Calculated properties

At the r²SCAN level, the arsenic–carbon pair, where arsenic replaces silicon and carbon is displaced from the center of a vacant nickel site, in NiSi in No. 62 (MnP structure, supercell of 96 lattice sites, interatomic distance 3.41 Å, site-to-site distance 3.93 Å, 1 shared host neighbour(s), C bonded to 4 Si and 1 Ni) (remark: not checked against measurements; may include binding to the vacancy beside C; the interaction reaches far, so further shells and periodic images may matter) shows a binding energy (positive if they attract) of 0.135 eV.
At the RPBE on rescaled r2SCAN geometries level, interstitial N paired with Cl sitting off-centre in the Ru vacancy in Ru in No. 194 (supercell, N<sub>sites</sub> = 96) (remark: not checked against measurements; may include binding to the vacancy beside Cl; the interaction reaches far, so further shells and periodic images may matter) shows a binding energy (of the most stable configuration found, positive if they attract) of 0.972 eV.
According to PBEsol on rescaled r2SCAN geometries, the N_i–N_i defect pair in Co in No. 225 (108-site cell, pair separation 4.31 Å, no common host neighbours, 6 Co neighbours per N) (remark: not checked against measurements) has a binding energy (positive if they attract) of -0.066 eV.
At the r2SCAN+rVV10 level, Ca adatom on free-standing 1H-WSe<sub>2</sub> monolayer with a WSe_3 vacancy cut from the upper face, one W removed with three of its Se neighbours (remark: this method missed its lab check) shows a binding energy (at its deepest site, against the free atom, positive if bound) of 4.36 eV, an energy relative to the free atom (at the transition state for passing through) of -3.38 eV, an energy relative to bulk Ca (at its deepest site) of -2.13 eV, an energy relative to bulk Ca (at the transition state for passing through) of -1.14 eV, an energy relative to an adatom on the pristine sheet (at its deepest site) of -3.39 eV and an energy relative to an adatom on the pristine sheet (at the transition state for passing through) of -2.41 eV.
At the PBEsol on rescaled r2SCAN geometries level, interstitial C paired with V substituting for Cu in Cu in No. 225 (cell with 108 lattice sites, defect–defect distance 4.06 Å, 1 bridging host atom, C 6-fold coordinated to Cu) (remark: not checked against measurements) shows a binding energy (positive if they attract) of 0.010 eV.
At the RPBE on r2SCAN+rVV10 geometries level, Cs adatom on free-standing 1H-MoSe<sub>2</sub> monolayer with a MoSe_3 vacancy cut from the upper face, one Mo removed with three of its Se neighbours (remark: the same calculation in r2SCAN+rVV10 missed its lab check) shows a binding energy (at its deepest site, against the free atom, positive if bound) of 2.20 eV, an energy relative to the free atom (at the transition state for passing through) of 2.03 eV, an energy relative to an adatom on the pristine sheet (at its deepest site) of -1.19 eV and an energy relative to an adatom on the pristine sheet (at the transition state for passing through) of 3.03 eV.
According to r²SCAN, the C-N pair (interstitial C and interstitial N) in RuAl in Pm-3m (CsCl type structure, 108-site supercell, 3.02 Å apart, sharing 2 host neighbours, C beside 2 Al and 4 Ru, N beside 2 Al and 4 Ru) (remark: not checked against measurements) has a binding energy (positive if they attract) of -0.123 eV.
According to r2SCAN+rVV10, an Ti adatom on a free-standing 1H-MoS<sub>2</sub> monolayer with a single top-side S vacancy, biaxially stretched by 2% (remark: this method missed its lab check) has a binding energy (at its deepest site, against the free atom, positive if bound) of 5.31 eV, an energy relative to the free atom (at the transition state for passing through) of -1.59 eV, an energy relative to bulk Ti (at its deepest site) of -0.43 eV, an energy relative to bulk Ti (at the transition state for passing through) of 3.29 eV, an energy relative to an adatom on the pristine sheet (at its deepest site) of -2.69 eV and an energy relative to an adatom on the pristine sheet (at the transition state for passing through) of 1.03 eV.
According to RPBE on rescaled r2SCAN geometries, the W_Mo + H_i defect complex in Mo in No. 229 (108-atom host supercell, defects separated by 4.80 Å, no host atom adjacent to both, 4 molybdenum atoms next to the hydrogen) (remark: not checked against measurements) has a binding energy (positive if they attract) of 0.003 eV.
According to r²SCAN, the interstitial-substitutional H-O pair, with O replacing Ni and displaced from the ideal lattice site, in NiAl in No. 221 (CsCl-structured host, 108-site supercell, separation 2.43 Å, disjoint first-neighbour shells, local environment of H: 1 Ni and of O: 4 Al, 1 Ni) (remark: not checked against measurements; the lone H has another site of nearly the same energy; may include binding to the vacancy beside O) has a binding energy (positive if they attract) of 0.407 eV.
At the PBEsol on rescaled r2SCAN geometries level, the F-F pair (F off-centre on a vacant Al site) in Al in Fm-3m (108-site supercell, 2.28 Å apart, on lattice sites 4.88 Å apart, sharing 2 host neighbours, each F beside 3 Al) (remark: the same calculation in r2SCAN missed its lab check on indium's pairs in Cu and Ag; may include binding to the vacancy beside F; the interaction reaches far, so further shells and periodic images may matter) shows a binding energy (positive if they attract) of 0.314 eV.
According to HSE06+rVV10 on r2SCAN+rVV10 geometries, one Zr atom on a substrate-free 1T-HfSe<sub>2</sub> single layer with an isolated Se vacancy in the upper atomic plane of Se (remark: the same calculation in r2SCAN+rVV10 missed its lab check; a site away from the opening is lower) has a binding energy (at its deepest site, against the free atom, positive if bound) of 5.24 eV and an energy relative to an adatom on the pristine sheet (at its deepest site) of -0.48 eV.
According to HSE06+rVV10 on r2SCAN+rVV10 geometries, Re single atom + 2 V_S (adjacent, both top layer) in free-standing 1H-WS<sub>2</sub> monolayer (remark: the same calculation in r2SCAN+rVV10 missed its lab check) has a binding energy (at its deepest site, against the free atom, positive if bound) of 4.72 eV, an energy relative to the free atom (at the transition state for passing through) of -0.99 eV, an energy relative to an adatom on the pristine sheet (at its deepest site) of -3.89 eV and an energy relative to an adatom on the pristine sheet (at the transition state for passing through) of -0.15 eV.